Computed values

Q: What does DFT-r2SCAN give for the ScAg3 (112) surface [#139]?
A: The surface energy per unit area is 1.2 J m⁻².